| formula | space group | system | functional | remark | result |
|---|---|---|---|---|---|
| β-Si₃N₄(101̄0) slab capped with 4.5 NH₂/nm² and 4.5 NH/nm² | - | etch step (*N)2SiF2 + HCl(g) → (*N)SiClF2 + *NH (HCl breaking the Si-N back bond; once the site has reacted with 1 HF), 1.32 nm² slab model | HSE06-D3(BJ)//r2SCAN+rVV10 with a ωB97M-V cluster correction | not checked against measurements | relative energy of the product (separated reactants = 0) -0.42 eV |
| additional F atom in a-Ti₄₇N₃₃O₂₀ | - | zero-point energy omitted, average of the model structures | r²SCAN | not checked against measurements; a site's energy may be too low, if the glass itself settled; a most stable site has a host atom moved to another place, and a lower one may have been missed; the glass itself settled at a site, which makes this unsure; the glass itself settled at a saddle, which makes this unsure; a cell of the glass isn't fully settled; the settled glass's own saddles weren't calculated, which makes the barrier unsure; for H in metallic glasses such barriers are mostly above the measured ones; a learned potential made the glass | activation energy of the diffusion coefficient 2.67 eV |
| gaseous InCl3(thf) | - | name: trichloro(tetrahydrofuran)indium | G0W0@ωB97X-D3(BJ)//ωB97X-D3(BJ) | not checked against measurements | vertical ionization energy from occupied level 8 (counted from the HOMO, degenerate levels as one) 14.8 eV; vertical ionization energy from occupied level 9 (counted from the HOMO, degenerate levels as one) 15.5 eV; vertical ionization energy from occupied level 10 (counted from the HOMO, degenerate levels as one) 16.2 eV; vertical ionization energy from occupied level 11 (counted from the HOMO, degenerate levels as one) 16.3 eV; vertical ionization energy from occupied level 12 (counted from the HOMO, degenerate levels as one) 18.3 eV; vertical ionization energy from occupied level 13 (counted from the HOMO, degenerate levels as one) 20.9 eV |
| cleavage of N₂O* into N₂* and O* on the (111) face of iridium predosed with 2.5 Me-amd per square nanometre | - | 1.61 nm² cell, Me-amd: N,N'-dimethylacetamidinate | RPBE//rev-vdW-DF2 | the clean surface's cell may differ in width | TS energy shift, covered minus clean surface, gas-referenced -0.29 eV |
| wurtzite GaN | P6₃mc, hexagonal | complex formed by indium at the gallium position and calcium at the gallium position, charge 0, spin 1/2, about C1 symmetry, nucleus: N with 4 Ga at 1.92 to 1.96 Å, 2.88 Å from the atom with the most spin | HSE06 | - | p contribution to the site's PAW-sphere spin magnetisation 0.044 electrons |
| Hf₀.₅Zr₀.₅O₂:Sn (6.25 cat%) in the monoclinic P21/c phase | - | Hf₁₅Zr₁₅Sn₂O₆₄ SQS supercell, one configuration, matched to the polar phase's (111) plane at -2% biaxial strain, own lowest-energy orientation | r²SCAN | not checked against measurements; the monoclinic phase is strongly distorted | computed band gap (counting any defect levels) 4.63 eV |
| c-Si | - | complex formed by the oxygen interstitial and a selenium substitutional, charge +1, spin 1/2, about Cs symmetry, nucleus: Si with 3 Si at 2.33 to 2.35 Å and 1 Se at 2.59 Å, with the most spin, mean of 2 alike | PBEsol on HSE06 geometries | probably depends on the cell's size | Voronoi atomic spin population ρ 0.121 electrons |
| bare Rh(111) | - | C atom (in C5H4; bonded to 2 C, and to 3 Rh of the surface) of the adsorbed product of the step C5H5* → C5H4* + H* (earlier: Cp is adsorbed alone), coverage 1.01 per nm² | PBEsol ΔSCF on r2SCAN+rVV10 geometries | its lab check passed, but had no case like this; the product may have lower forms | C 1s binding energy (referenced to the Fermi level, calibrated to one measured line) 284.01 eV |
| bare (0001)-oriented cobalt surface | - | ordered monolayer of the alcohol C10H5F17O (R-OH → RO* + ½ H2, R = 1H,1H,2H,2H-perfluorodecyl), 1-molecule cell, 3.17 molecules/nm² | r2SCAN+rVV10 on rev-vdW-DF2 geometries | this kind of calculation missed its lab check; such changes were mostly too negative | work function change upon coating -0.64 eV |
| Cl + Ta(CH₃O)₅ → HCl + Ta(CH₃O)₄(HCHO) (abstraction, gas phase) | - | - | ωB97X-D3(BJ) | - | ΔrS(298 K, 1 bar) 29.2 J/(mol K); ΔZPE of reaction -20.3 kJ mol⁻¹ |
| N diffusion along the coincidence interface of Mo(110) with N-terminated TiN(111) | - | 14:13 surface unit cells, twist angle 0.8°, in-plane strain in TiN of 0.2% and -2.7% | r²SCAN | this method missed its lab check; an idealized interface | substitutional N energy relative to the most stable N site there 0.96 eV; relative stability of the N interstitial (energy above the lowest-energy N state there) 0.00 eV |
| pre-reactive complex for the protonolysis reaction MoO(CH₃O)₂Cl₂ + CH₃OH → MoO(CH₃O)₃Cl + HCl in the gas phase | - | spin multiplicity 1 | ωB97X-D3(BJ) | - | ΔS(298 K, 1 bar) relative to separated reactants -158.1 J/(mol K); net Hirshfeld charge on the first reactant moiety -0.12 e |
| Ar diffusion in bulk Ru | - | - | r²SCAN | this method missed its lab check | substitutional Ar energy relative to the most stable Ar site there 0.00 eV; excess energy of the Ar_Ru–V_Ru defect complex over the most favorable Ar state there 0.61 eV |
| amorphous In-Ga oxide (In:Ga = 2:1) | - | In atom (bonded to 5 O at 2.07 to 2.34 Å), defect-free, quenched sample 6 | HSE06 on r2SCAN geometries | such values missed their lab check, which had only other elements; a learned potential made the glass | ¹¹⁵In NQCC (C_Q) -138 MHz |
| reaction Co(tmeda)Cl2(g) + 3 Al(CH3)3(g) → CoAl(s) + 2 AlCl(g) + 13/2 C2H4(g) + 2 HCN(g) + 15/2 H2(g) | - | tmeda: tetramethylethylenediamine | ωB97M(2) with measured sublimation enthalpies and rev-vdW-DF2's formation energy of the solid | the same calculation in ωB97M-V missed its lab check | ΔHr at 298 K 9.97 eV |
| Br at the coincidence interface of Cu(111) with Ru(0001) | - | one solute atom per 0.72 nm², matched at 13:12 surface cells, rotated by 16.1°, Ru strained by -2.7% and -2.7% | r²SCAN | not checked against measurements; an idealized interface, with no sites tried inside the Ru; the conductor would break within itself first | free-surface segregation energy of a solute from a substitutional site in bulk Cu to the Cu fracture surface (negative if bound) -4.22 eV |
| Cl-doped wurtzite CdSe (P6₃mc) with 6.25% of the Se sites replaced by Cl (1.1×10²¹ cm⁻³) | - | without spin-orbit coupling, r2SCAN+rVV10 cell size and shape kept as before doping, periodically spaced neutral dopants | TASK on r2SCAN geometries | the same calculation in HSE06 missed its lab check | EF − E_VBM 3.227 eV; energy upshift ΔE of the fundamental absorption edge 1.196 eV; m*e,opt 0.486 m0; ωp (unscreened) 1.77 eV |
| Mo(CO)6 adsorbed on Si-terminated tetragonal MoSi2(112) precovered with 4.8 CH3 per nm² | - | 1.65 nm² cell | r2SCAN+rVV10//rev-vdW-DF2 | the same calculation in rev-vdW-DF2 missed its lab check on clean surfaces; an adsorbed state may be short-lived; it binds differently on the clean surface | change in E_ads with respect to the pristine surface (positive = less strongly bound) 0.23 eV |
| amorphous In-Ga-Zn oxide (In:Ga:Zn = 2:1:1) | - | hydroxyl's O at interstitial H (charge -1; with two electrons trapped on metals) | HSE06 ΔSCF on r2SCAN geometries | a learned potential made the glass; without the cell's charged background, about 0.2 eV higher per unit of positive charge; most sites may ionize in a larger cell; some sites aren't minima in HSE06; most sites include a lasting rearrangement of the glass; most sites are probably less stable than at charge +1 | average O 1s binding energy shift of the 4 O atoms coordinated by 1 In, 1 Ga and 1 Zn, with respect to the O average in the defect-free film 1.83 eV; ΔBE(O 1s) vs. the defect-free film's O mean, avg. of the 4 sites bonded to 1 In + 2 Zn 0.67 eV |
| α-cristobalite SiO₂ (101) with a trimethylsiloxy grafting density of 2.4 nm⁻² and a surface OH density of 2.4 nm⁻² | - | C atom (in a molecule with no bond to the surface; bonded to H and 2 N; C-N 1.32 to 1.35 Å) of intact adsorbed 1,2,4-triazole, coverage = 0.61/nm2 | HSE06 ΔSCF on r2SCAN+rVV10 geometries | not checked against measurements; one of several forms of this termination | core-level C 1s binding-energy shift (relative to C bonded to H and 2 N in gaseous triazole, 1.32 and 1.36 Å from its heavy neighbours) -0.90 eV |
| an N dangling bond (backed by two Ga and one Al) with added F near the interface of Si3N4 on the polar faces of Al0.25Ga0.75N | - | 1.0 Å into the Al0.25Ga0.75N from interface 2, the N face, (000-1), of Al0.25Ga0.75N against Si3N4 | r²SCAN | one site in one model; a lower structure may be missing; the passivant doesn't stay bonded at the defect; the defect moves or rebonds away from this site; its depth differs with its charge; the same calculation in HSE06 missed its lab check | ε(-1/-2) − E_VBM, Al₀.₂₅Ga₀.₇₅N 1.27 eV |
| SiBr₂I* dissociation into SiBrI* + Br* on ScSi(010) (Sc/Si termination, c < a < b setting) | - | - | rev-vdW-DF2 | not checked against measurements | surface reaction energy ΔE, each adsorbate in its own cell -0.99 eV |
| a-InGaZnO (In:Ga:Zn = 3:2:1) | - | O atom (bonded to 2 In and 1 Ga; to 3 In and 1 Ga without the defect; 3.22 Å from the defect) at an O vacancy (charge +2; the missing O was bonded to 2 In and 1 Ga; nearest metals Ga at 2.3 Å, In at 2.5 Å, In at 2.6 Å, Zn at 2.9 Å and In at 3.1 Å) | HSE06 on r2SCAN geometries | such values missed their lab check; a learned potential made the glass | NQCC C_Q for ¹⁷O 4.78 MHz |
| Sn-doped GaP (F-43m, 7.7×10²⁰ cm⁻³, 3.12% of Ga sites substituted) | - | periodic dopants in the neutral charge state, lattice vectors of the r2SCAN-relaxed undoped host, spin-orbit effects omitted | LAK on r2SCAN geometries | not checked against measurements | conduction band energy at the L point with respect to the CBM in the pristine host 0.230 eV; doping shift ΔEL − ΔEc of the CB valley at L relative to the band edge 0.009 eV; energy of the Γ valley above the CBM (undoped) 0.665 eV; shift of the Γ-point conduction band valley relative to EC after doping 0.013 eV |